Calculations on the gas-phase oxidative addition Rh(C2H4)2(acac) + NH3 → RhH(C2H4)2(acac)(NH2) (acac: acetylacetonate) with ωB97M-V//ωB97X-D3(BJ) (remark: this method missed its lab check on activation energies) yield a Δ‡H at 298 K (singlet PES, referenced to separated reactants) of 159.5 kJ mol⁻¹.
Calculations on the reaction Mo(CO)6 → Mo(CO)6* (between the inhibitors) at a full inhibitor layer of butylamine (bound by BuNH2 → C4H10N* + ½ H2; 5.9 per nm²), less one molecule per cell, on Mo(110) (clean surface) (1.54 nm² supercell, gas pressure 10 Pa) with transition-state theory on r²SCAN+rVV10 (remark: not checked against measurements; from a constrained structure, not a true saddle; its electronic state is in doubt; the top may be a constrained point on the way into the layer; with estimated vibrations) yield an Arrhenius Ea of the reaction from the adsorbed state at 250 °C of 1.41 eV, a lg(A/s⁻¹) for the forward reaction of the adsorbed reactant, T = 250 °C of 9.4 and a log10 of the rate constant from the adsorbed state in s⁻¹ at 250 °C of -4.3.
Calculations on a free-standing (100) film of 8 cation layers cut from body-centred tetragonal (P42/mnm) GaN (Miller indices referred to a 5.5 × 5.5 × 3.2 Å cell, clean surface) with r²SCAN+rVV10 (remark: not checked against measurements) yield a mean Bader charge of the cations in cation layer 1, counted inward from the surface and averaged over the two faces of 1.60 e, a mean Bader charge of the cations in cation layer 2, counted inward from the surface and averaged over the two faces of 1.63 e, a mean Bader charge of the cations in cation layer 3, counted inward from the surface and averaged over the two faces of 1.63 e and a mean Bader charge of the cations in cation layer 4, counted inward from the surface and averaged over the two faces of 1.63 e.
Calculations on HF adsorbed at the bare (100) face of cubic TaN, distorted (coverage 0.65 per nm², reacted: split into F (on Ta) and H (on Ta), 1 F-H bond opened) with rev-vdW-DF2 (remark: the same calculation in r2SCAN+rVV10 missed its lab check; the thin slab distorts; the surface is metastable, as it has a lower form) yield a reactive adsorption energy relative to the gas-phase molecule (negative = exothermic) of -2.50 eV.
Calculations on the gas-phase dissociative ionization e⁻ + SnCl2(OMe) → SnCl(OMe)⁺ + Cl + 2 e⁻ with PBE0-D3(BJ)//ωB97X-D3(BJ) (remark: not checked against measurements) yield a thermochemical reaction threshold ΔE(0 K) of 11.05 eV.
Calculations on carbon at the coincidence-lattice interface of rhodium (111) with the titanium-terminated (111) face of TiN (Γ = 1/1.00 atoms/nm², 16:13 interface supercell, twisted by 13.9°, TiN lattice strained -0.4% and -0.4%) with r2SCAN (remark: not checked against measurements; an idealized interface, with no sites tried inside the TiN; the conductor would break within itself first) yield a fracture-surface segregation energy of an interstitial solute relative to bulk Rh, solute on the Rh side (negative if bound) of -0.79 eV.
With rev-vdW-DF2, we obtain for the reaction NiCp2* → Ni(Cp)* + (Cp)* on Ni-terminated δ-Ni2Si(100) (axes b < a < c) (remark: DFT didn't follow the whole path; the saddle is mainly another motion than the bond's breaking) a transition-state Ni–C bond length for the bond being broken of 2.04 Å, an absolute value of the transition-state imaginary frequency, frozen slab of 92 cm^-1, a Q_ads^TS (Bader, net) of -0.25 e and a ΔZPE‡ (forward) of -0.14 eV.
With r²SCAN+rVV10, we obtain for a single Au atom adsorbed on free-standing puckered GeSe monolayer (remark: not checked against measurements) a zero-charge defect formation energy, bulk fcc gold reservoir of 1.79 eV.
Calculations on an SnS-type monolayer of SnTe (at -2% strain along the armchair axis with the other axis held, relaxed from a polar start) with LDA (remark: not checked against measurements; it has no polar well) yield a length of the armchair lattice vector of 4.347 Å, a lattice constant along the zigzag (ZZ) axis of 4.436 Å, a distance between the top and bottom atomic planes of 3.15 Å, a polar displacement of the metal atoms along the armchair direction of -0.001 Å, an armchair 2D stress σac (positive = tensile) of -1.10 N/m and a zigzag component of the 2D stress (tension taken as positive) of -0.62 N/m.
With B2GP-PLYP-D3(BJ)//ωB97X-D3(BJ), we obtain for the gas-phase dissociation Sb(NMe2)2 → Sb(NMe2) + NMe2 (remark: not checked against measurements; a ground state's spin is unsure) a bond dissociation energy (BDE) at 0 K of 2.08 eV.
With HSE06-D3(BJ)//r²SCAN+rVV10, we obtain for the etch step F2(g) → F (near the surface, with no covalent bond to it) + F (on 1 B) (F2 breaking its F-F bond) on monolayer h-BN (supercell cross-section 1.35 nm²) (remark: not checked against measurements; a structure isn't fully relaxed; its electronic state is in doubt) a relative energy of the product (separated reactants = 0) of 0.22 eV.
Calculations on an In atom (neighbours O at 2.07, 2.11 and 2.18 Å; H at 1.70 Å; nearest metal Ga at 3.32 Å; 1.7 Å from the defect) at interstitial H (charge -1; as H on metal; nearest metals In at 1.7 Å, Zn at 2.5 Å, Ga at 2.7 Å, Ga at 2.7 Å and Ga at 3.6 Å) in melt-quenched amorphous InGaZnO4 (quench rate 3 K/ps) with HSE06 ΔSCF on r²SCAN geometries (remark: not checked against measurements; a learned potential made the glass; usually not the lowest form at this charge; includes a lasting rearrangement of the glass; without the cell's charged background, about 0.2 eV higher per unit of positive charge) yield an In 3d chemical shift in binding energy, referenced to the average of all In sites in the defect-free film of 0.57 eV.
With r²SCAN+rVV10, we obtain for a top Al atom (originally bonded to 3 O and 3 F) carrying 2 HCOO (the surface has 2 F fewer) on fluorinated α-Al2O3(0001), with 15.3 F per nm² (1.37 nm² cell) a Bader partial charge on the aluminum atom of 2.61 e, a net Bader charge of all ligands of -1.71 e, an outward displacement of the Al atom of 0.04 Å, a minimum bond length of the Al atom to the surface of 1.77 Å and a remaining back-bond count of the Al atom to the surface of 4.
With ωB97M-V/C-PCM//B3LYP-D4, we obtain for the aqueous cleavage of the Si-N bond of SiF3-NHSiH3 (a cluster model of silicon nitride) by water (helped by acetic acid) (3 additional explicit water molecules, 1 M etchant, associative mechanism) (remark: this method missed its lab check; in ωB97M-V/SMD it lies below a neighboring minimum, so is no barrier from that side) a G_rel of the 2nd TS (H transfer, 25 °C, reference: reactants at infinite separation) of 14.3 kJ mol⁻¹.
Calculations on gaseous GeH3F (name: fluorogermane) with B2GP-PLYP-D3(BJ)//ωB97X-D3(BJ) yield a VIE of 12.44 eV.
With harmonic transition-state theory on r²SCAN+rVV10//rev-vdW-DF2, we obtain for the reaction Ru(CH2CHCH2)2(cod)* → Ru(CH2CHCH2)2* + cod* on Ru(0001) (cod: 1,5-cyclooctadiene) (remark: the same calculation in rev-vdW-DF2 missed its lab check on barriers; it probably has a faster way to split; only an estimate, as no saddle converged) a log10 of the forward rate coefficient in s⁻¹ at 200 °C of 0.3, a log10 of the forward rate coefficient in s⁻¹ at 300 °C of 2.8, a log10 of the forward rate coefficient in s⁻¹ at 400 °C of 4.6, a log10 kb (s⁻¹ per site, unit coverages) at 300 °C of -26.1 and a log10 of the reaction probability per incident gas molecule at 300 °C of 0.0.